Relaxed structures from a DFT study of HfCp(NMe2)3 adsorbed on bare Ni(111)

They can include metastable forms and reference structures, such as a clean host or a free molecule. Learned potentials proposed many of the starting structures, and made any amorphous part.

A slab (C11H23HfN3Ni64, net moment 49.2 μB), relaxed in r2SCAN+rVV10 with the first 32 atoms held:
102
Lattice="9.8011 0 0 -4.9006 8.488 0 0 0 30" pbc="T T F"
Ni 0 1.415 5
Ni 2.45 1.415 5
Ni 4.901 1.415 5
Ni 7.351 1.415 5
Ni -1.225 3.537 5
Ni 1.225 3.537 5
Ni 3.675 3.537 5
Ni 6.126 3.537 5
Ni -2.45 5.659 5
Ni 0 5.659 5
Ni 2.45 5.659 5
Ni 4.901 5.659 5
Ni -3.675 7.781 5
Ni -1.225 7.781 5
Ni 1.225 7.781 5
Ni 3.675 7.781 5
Ni 1.225 0.707 7.001
Ni 3.675 0.707 7.001
Ni 6.126 0.707 7.001
Ni 8.576 0.707 7.001
Ni 0 2.829 7.001
Ni 2.45 2.829 7.001
Ni 4.901 2.829 7.001
Ni 7.351 2.829 7.001
Ni -1.225 4.951 7.001
Ni 1.225 4.951 7.001
Ni 3.675 4.951 7.001
Ni 6.126 4.951 7.001
Ni -2.45 7.073 7.001
Ni 0 7.073 7.001
Ni 2.45 7.073 7.001
Ni 4.901 7.073 7.001
Ni -1.213 2.13 8.965
Ni 1.232 2.114 8.966
Ni 3.686 2.105 8.964
Ni 6.14 2.111 8.966
Ni 2.454 4.242 8.965
Ni 4.922 4.24 8.964
Ni -2.422 4.27 9.013
Ni 0.001 4.271 9.018
Ni -3.629 6.354 9.011
Ni 1.202 6.353 9.012
Ni 3.689 6.363 8.965
Ni -4.875 8.474 8.964
Ni -2.418 8.454 9.011
Ni -0.012 8.451 9.014
Ni 2.448 8.472 8.963
Ni -1.213 6.359 9.231
Ni 0.011 1.395 10.935
Ni 2.459 1.42 10.926
Ni 4.928 1.421 10.933
Ni 7.386 1.393 10.931
Ni -1.195 3.495 10.941
Ni 1.261 3.507 10.932
Ni 3.694 3.522 10.924
Ni 6.136 3.499 10.922
Ni 2.494 5.644 10.922
Ni 4.902 5.642 10.929
Ni -3.676 7.779 10.937
Ni 1.264 7.785 10.934
Ni 3.698 7.785 10.926
Ni -2.457 5.619 11.322
Ni 0.058 5.626 11.339
Ni -1.212 7.805 11.343
H 4.731 1.719 13.03
H 6.047 3.333 13.034
H 4.733 5.311 13.006
H 2.686 5.691 12.981
H 2.352 1.574 13.075
H 1.662 3.557 13.141
N -2.985 5.283 13.311
N 0.626 5.379 13.338
H 5.428 6.889 13.409
H 1.801 7.151 13.427
N -1.242 8.424 13.352
H 5.745 0.342 13.491
H -0.047 3.372 13.546
H 7.754 3.382 13.468
H 1.544 0.085 13.558
C 5.497 5.823 13.625
C 1.873 6.082 13.626
C 2.448 0.674 13.711
C 4.78 0.815 13.67
C 6.793 3.862 13.657
C 0.834 3.986 13.733
Hf -1.21 6.348 13.817
H 4.73 1.17 14.71
H 6.504 3.704 14.706
H 5.215 5.644 14.673
H 2.202 5.923 14.663
H 2.495 1.019 14.755
H 1.117 3.914 14.794
H -0.948 4.006 16.065
C -1.094 5.075 16.083
H 6.5 5.269 16.127
C -2.334 5.742 16.113
C -0.08 6.06 16.136
C -2.099 7.128 16.136
H 0.98 5.873 16.18
C -0.694 7.325 16.159
H -2.856 7.895 16.175
H -0.182 8.272 16.223

A slab (C11H23HfN3Ni64, net moment 49 μB), relaxed in r2SCAN+rVV10 with the first 32 atoms held:
102
Lattice="9.8011 0 0 -4.9006 8.488 0 0 0 30" pbc="T T F"
Ni 0 1.415 5
Ni 2.45 1.415 5
Ni 4.901 1.415 5
Ni 7.351 1.415 5
Ni -1.225 3.537 5
Ni 1.225 3.537 5
Ni 3.675 3.537 5
Ni 6.126 3.537 5
Ni -2.45 5.659 5
Ni 0 5.659 5
Ni 2.45 5.659 5
Ni 4.901 5.659 5
Ni -3.675 7.781 5
Ni -1.225 7.781 5
Ni 1.225 7.781 5
Ni 3.675 7.781 5
Ni 1.225 0.707 7.001
Ni 3.675 0.707 7.001
Ni 6.126 0.707 7.001
Ni 8.576 0.707 7.001
Ni 0 2.829 7.001
Ni 2.45 2.829 7.001
Ni 4.901 2.829 7.001
Ni 7.351 2.829 7.001
Ni -1.225 4.951 7.001
Ni 1.225 4.951 7.001
Ni 3.675 4.951 7.001
Ni 6.126 4.951 7.001
Ni -2.45 7.073 7.001
Ni 0 7.073 7.001
Ni 2.45 7.073 7.001
Ni 4.901 7.073 7.001
Ni 2.476 0.004 9.014
Ni -1.21 2.107 8.987
Ni 1.263 2.1 9.008
Ni 3.683 2.093 9.017
Ni 6.124 2.103 8.98
Ni -2.439 4.236 8.984
Ni 0.018 4.239 8.983
Ni 2.463 4.238 8.982
Ni 4.909 4.228 8.98
Ni -3.658 6.363 8.974
Ni -1.211 6.371 8.975
Ni 1.232 6.381 9.017
Ni 3.683 6.359 8.98
Ni -4.883 8.483 8.982
Ni 0.019 8.477 9.024
Ni 2.44 8.47 9.016
Ni 7.378 1.421 10.943
Ni 1.24 3.54 10.936
Ni -0.011 5.628 10.942
Ni -3.655 7.737 10.943
Ni 3.707 7.764 10.939
Ni 0.01 1.407 10.969
Ni 4.923 1.394 10.99
Ni -1.211 3.527 10.961
Ni 3.713 3.532 10.95
Ni 6.148 3.532 10.958
Ni -2.434 5.641 10.961
Ni 2.484 5.648 10.967
Ni 4.932 5.642 10.961
Ni -1.205 7.751 10.993
Ni 2.498 1.376 11.201
Ni 1.221 7.792 11.239
H 2.618 5.885 12.892
H 0.188 1.752 12.967
H 6.083 2.306 13.089
H 0.68 0.055 13.227
N 2.291 1.436 13.171
H 1.656 3.454 13.239
H 0.888 5.541 13.248
N 1.393 7.608 13.218
H 7.445 0.901 13.436
H 3.415 3.23 13.368
C 0.915 1.082 13.496
C 1.715 6.21 13.479
H 3.475 7.893 13.454
H -1.34 5.288 13.589
Hf -0.765 8.47 13.614
C 2.45 2.807 13.656
H -3.473 6.829 13.769
C 2.527 8.357 13.774
C 5.824 2.548 14.128
H 5.385 3.56 14.109
C -1.466 6.089 14.306
C -2.599 6.925 14.395
H 2.032 6.051 14.521
H 0.687 1.234 14.563
N 4.903 1.579 14.694
H 6.759 2.617 14.707
H 2.36 2.851 14.752
H 2.497 8.345 14.875
C -0.555 6.492 15.306
C -2.382 7.848 15.45
H 0.394 6.04 15.529
H 1.837 0.124 15.783
C 4.575 2.045 16.031
H 4.377 3.127 16.02
C -1.118 7.57 16.009
H 3.689 1.563 16.437
H 5.409 1.887 16.733
H -0.651 8.081 16.834

A slab (C11H23HfN3Ni64, net moment 47.5 μB), relaxed in r2SCAN+rVV10 with the first 32 atoms held:
102
Lattice="9.8011 0 0 -4.9006 8.488 0 0 0 30" pbc="T T F"
Ni 0 1.415 5
Ni 2.45 1.415 5
Ni 4.901 1.415 5
Ni 7.351 1.415 5
Ni -1.225 3.537 5
Ni 1.225 3.537 5
Ni 3.675 3.537 5
Ni 6.126 3.537 5
Ni -2.45 5.659 5
Ni 0 5.659 5
Ni 2.45 5.659 5
Ni 4.901 5.659 5
Ni -3.675 7.781 5
Ni -1.225 7.781 5
Ni 1.225 7.781 5
Ni 3.675 7.781 5
Ni 1.225 0.707 7.001
Ni 3.675 0.707 7.001
Ni 6.126 0.707 7.001
Ni 8.576 0.707 7.001
Ni 0 2.829 7.001
Ni 2.45 2.829 7.001
Ni 4.901 2.829 7.001
Ni 7.351 2.829 7.001
Ni -1.225 4.951 7.001
Ni 1.225 4.951 7.001
Ni 3.675 4.951 7.001
Ni 6.126 4.951 7.001
Ni -2.45 7.073 7.001
Ni 0 7.073 7.001
Ni 2.45 7.073 7.001
Ni 4.901 7.073 7.001
Ni 0.014 0.001 8.981
Ni 2.465 0.001 8.987
Ni 4.902 0.003 8.982
Ni -1.213 2.119 8.971
Ni 1.251 2.124 9.026
Ni 3.675 2.128 9.002
Ni 6.118 2.116 8.993
Ni 0.023 4.221 8.998
Ni 2.449 4.222 9.019
Ni 4.912 4.235 8.984
Ni -2.439 4.25 9.018
Ni -3.645 6.349 9.017
Ni -1.228 6.347 9.001
Ni 1.237 6.353 8.971
Ni 3.68 6.352 8.983
Ni 2.453 8.485 8.989
Ni -1.215 3.511 10.948
Ni 0.023 5.649 10.925
Ni 4.934 5.686 10.946
Ni -1.201 7.731 10.923
Ni -0.016 1.385 10.957
Ni 2.453 1.364 11.048
Ni 4.9 1.391 10.999
Ni 7.361 1.397 10.958
Ni 6.168 3.53 10.951
Ni 3.72 3.605 11.018
Ni 2.46 5.686 10.967
Ni -3.676 7.76 10.951
Ni 1.246 7.768 10.957
Ni 3.686 7.775 10.968
Ni 1.187 3.54 11.198
Ni -2.427 5.635 11.306
C 3.617 1.595 12.861
C 4.192 2.933 12.861
C 3.122 3.89 12.947
C 2.183 1.736 12.974
C 1.848 3.166 13.042
H 5.203 3.098 13.192
H 4.173 0.77 13.285
Hf -0.54 4.675 13.307
H 3.226 4.903 13.32
H 0.669 7.562 13.277
H -1.649 7.689 13.286
H 1.546 1.005 13.447
H -0.793 1.406 13.353
N -2.402 5.742 13.384
H 5.328 5.389 13.611
H -3.39 7.579 13.603
C -2.411 7.128 13.82
H 1.207 3.4 13.903
H 6.4 4.008 13.999
C 6.285 5.086 14.058
H 2.183 7.286 14.131
C 1.087 7.203 14.225
C 8.683 1.689 14.361
H 7.65 1.323 14.472
N -1.043 3.119 14.545
N 0.674 5.843 14.492
H -2.223 7.209 14.902
H 0.772 7.891 15.027
H -0.499 1.149 15.096
H 6.263 5.365 15.12
H 2.396 5.429 15.644
C 1.298 5.378 15.717
C -1.472 3.488 15.881
H 1.03 4.344 15.936
H -1.429 4.573 16.027
H 7.296 3.167 16.078
H 1.005 5.993 16.581
H -0.835 3.027 16.651

A slab (C11H23HfN3Ni64, net moment 37.6 μB), relaxed in rev-vdW-DF2 with the first 32 atoms held:
102
Lattice="9.8913 0 0 -4.9457 8.5661 0 0 0 30.276" pbc="T T F"
Ni 0 1.428 5.046
Ni 2.472 1.428 5.046
Ni 4.946 1.428 5.046
Ni 7.419 1.428 5.046
Ni -1.236 3.57 5.046
Ni 1.236 3.57 5.046
Ni 3.709 3.57 5.046
Ni 6.182 3.57 5.046
Ni -2.473 5.711 5.046
Ni 0 5.711 5.046
Ni 2.473 5.711 5.046
Ni 4.946 5.711 5.046
Ni -3.709 7.853 5.046
Ni -1.236 7.853 5.046
Ni 1.236 7.853 5.046
Ni 3.709 7.853 5.046
Ni 1.236 0.714 7.065
Ni 3.709 0.714 7.065
Ni 6.182 0.714 7.065
Ni 8.655 0.714 7.065
Ni 0 2.855 7.065
Ni 2.472 2.855 7.065
Ni 4.946 2.855 7.065
Ni 7.419 2.855 7.065
Ni -1.236 4.997 7.065
Ni 1.236 4.997 7.065
Ni 3.709 4.997 7.065
Ni 6.182 4.997 7.065
Ni -2.473 7.138 7.065
Ni 0 7.138 7.065
Ni 2.473 7.138 7.065
Ni 4.946 7.138 7.065
Ni 2.477 0.008 9.068
Ni 4.944 0.006 9.069
Ni -1.234 2.137 9.057
Ni 1.251 2.146 9.111
Ni 6.171 2.139 9.081
Ni 3.703 2.151 9.092
Ni -2.466 4.3 9.107
Ni 0.026 4.259 9.09
Ni 2.469 4.267 9.109
Ni 4.946 4.279 9.069
Ni -3.678 6.41 9.104
Ni -1.247 6.403 9.088
Ni 1.245 6.419 9.054
Ni 3.715 6.416 9.069
Ni -4.936 8.562 9.065
Ni 2.477 8.564 9.067
Ni 6.218 3.572 11.049
Ni 0.019 5.707 11.035
Ni 4.97 5.745 11.044
Ni -3.718 7.838 11.044
Ni -1.225 7.805 11.018
Ni 1.243 7.847 11.048
Ni -0.028 1.409 11.056
Ni 2.459 1.378 11.146
Ni 4.929 1.407 11.116
Ni 7.415 1.418 11.056
Ni -1.233 3.546 11.057
Ni 3.749 3.65 11.135
Ni 2.467 5.746 11.067
Ni 3.709 7.854 11.068
Ni 1.202 3.571 11.309
Ni -2.455 5.696 11.431
C 3.677 1.613 12.964
C 4.239 2.96 12.982
C 2.232 1.744 13.076
C 3.158 3.912 13.076
C 1.889 3.175 13.154
H 5.256 3.133 13.313
H 4.234 0.782 13.398
H -0.792 1.442 13.427
Hf -0.545 4.716 13.415
H 0.699 7.584 13.379
H -1.623 7.75 13.438
H 3.258 4.93 13.457
N -2.412 5.801 13.496
H 1.597 1.002 13.554
H 5.395 5.468 13.741
H -3.379 7.658 13.759
H 1.216 3.406 14.001
C -2.4 7.185 13.964
H 6.464 4.056 14.088
C 6.359 5.141 14.172
C 1.096 7.233 14.349
H 2.202 7.32 14.283
C 8.793 1.711 14.453
H 7.761 1.323 14.588
N 0.685 5.866 14.618
N -1.043 3.145 14.654
H -2.208 7.23 15.056
H 0.754 7.93 15.145
H -0.447 1.172 15.174
H 6.356 5.402 15.248
C 1.307 5.402 15.849
H 2.413 5.473 15.784
C -1.465 3.493 16.003
H 1.054 4.354 16.062
H 7.389 3.155 16.204
H -1.431 4.582 16.169
H 0.996 6.013 16.721
H -0.814 3.019 16.766

A slab (C11H23HfN3Ni64, net moment 38.6 μB), relaxed in vdW-DF2 with the first 32 atoms held:
102
Lattice="10.2343 0 0 -5.1172 8.8632 0 0 0 31.326" pbc="T T F"
Ni 0 1.478 5.221
Ni 2.558 1.478 5.221
Ni 5.118 1.478 5.221
Ni 7.676 1.478 5.221
Ni -1.279 3.693 5.221
Ni 1.279 3.693 5.221
Ni 3.837 3.693 5.221
Ni 6.397 3.693 5.221
Ni -2.558 5.909 5.221
Ni 0 5.909 5.221
Ni 2.558 5.909 5.221
Ni 5.118 5.909 5.221
Ni -3.837 8.125 5.221
Ni -1.279 8.125 5.221
Ni 1.279 8.125 5.221
Ni 3.837 8.125 5.221
Ni 1.279 0.738 7.31
Ni 3.837 0.738 7.31
Ni 6.397 0.738 7.31
Ni 8.955 0.738 7.31
Ni 0 2.954 7.31
Ni 2.558 2.954 7.31
Ni 5.118 2.954 7.31
Ni 7.676 2.954 7.31
Ni -1.279 5.17 7.31
Ni 1.279 5.17 7.31
Ni 3.837 5.17 7.31
Ni 6.397 5.17 7.31
Ni -2.558 7.386 7.31
Ni 0 7.386 7.31
Ni 2.558 7.386 7.31
Ni 5.118 7.386 7.31
Ni 0.005 0.001 9.367
Ni 2.562 0.02 9.395
Ni 5.113 0 9.362
Ni 7.677 0 9.374
Ni -1.273 2.226 9.366
Ni 1.303 2.224 9.443
Ni 3.824 2.228 9.423
Ni 6.393 2.221 9.369
Ni 0.033 4.408 9.429
Ni 2.559 4.406 9.448
Ni 5.102 4.421 9.402
Ni -2.547 4.455 9.414
Ni -3.811 6.633 9.416
Ni -1.292 6.622 9.408
Ni 1.275 6.634 9.367
Ni 3.838 6.639 9.371
Ni -0.045 1.467 11.412
Ni 5.156 1.451 11.409
Ni 7.677 1.478 11.424
Ni 6.44 3.703 11.407
Ni 5.117 5.945 11.415
Ni 2.54 5.954 11.424
Ni -3.864 8.12 11.409
Ni -1.266 8.082 11.389
Ni 1.282 8.118 11.417
Ni 3.828 8.13 11.442
Ni -1.285 3.697 11.473
Ni -0.004 5.904 11.47
Ni 2.557 1.418 11.592
Ni 3.887 3.757 11.604
Ni 1.222 3.706 11.746
Ni -2.588 5.933 11.869
C 3.609 1.669 13.64
C 2.195 1.83 13.671
C 4.22 2.983 13.65
C 1.894 3.27 13.69
C 3.189 3.962 13.702
H 4.16 0.776 13.877
H -0.916 1.609 13.928
H 5.259 3.13 13.875
Hf -0.79 4.937 13.942
H 1.489 1.087 14.002
H 3.308 4.994 13.994
H 0.567 7.808 13.961
N -2.644 6.041 14.094
H 5.479 5.772 14.245
H -1.791 7.973 14.182
H -3.554 7.943 14.348
H 1.141 3.579 14.411
H 6.457 4.304 14.494
C -2.623 7.427 14.61
C 6.403 5.371 14.678
H 2.062 7.488 14.835
C 8.986 1.849 14.938
C 0.964 7.431 14.906
H 7.974 1.428 15.057
N -1.246 3.302 15.159
N 0.515 6.049 15.155
H -0.59 1.335 15.658
H -2.523 7.431 15.705
H 0.647 8.107 15.717
H 6.368 5.534 15.764
H 2.23 5.601 16.336
C 1.132 5.557 16.402
C -1.712 3.606 16.527
H 0.853 4.523 16.602
H 7.501 3.232 16.692
H -1.715 4.683 16.718
H -1.063 3.137 17.281
H 0.833 6.168 17.267
